DFT results

ordered BaMg₂Ga₁.₅Al₀.₅ in P-4m2 by r2SCAN → R(450 nm) 51 %, R(550 nm) 50 %, R(633 nm) 48 %, R(650 nm) 47 %
Mg₂Cu₃Ge in P6₃/mmc by r2SCAN → R(450 nm) 63 %, R(550 nm) 66 %, R(633 nm) 60 %, R(650 nm) 61 %
ZrNi₃P₂ in C2/m by r2SCAN → R(450 nm) 46 %, R(550 nm) 49 %, R(633 nm) 50 %, R(650 nm) 50 %
Zr₃AuN in Cmcm by r2SCAN → R(450 nm) 46 %, R(550 nm) 57 %, R(633 nm) 55 %, R(650 nm) 55 %
Pd₅Au₆ in Cmmm by r2SCAN → R(450 nm) 51 %, R(550 nm) 57 %, R(633 nm) 60 %, R(650 nm) 61 %
MgRuB in Cmcm by r2SCAN → R(450 nm) 39 %, R(550 nm) 36 %, R(633 nm) 33 %, R(650 nm) 33 %
CaPd₄Sn₁₂ in Im-3 by r2SCAN → R(450 nm) 65 %, R(550 nm) 68 %, R(633 nm) 66 %, R(650 nm) 64 %
Ca3LaGa2 in Pmc21 by r2SCAN → R(450 nm) 49 %, R(550 nm) 55 %, R(633 nm) 59 %, R(650 nm) 58 %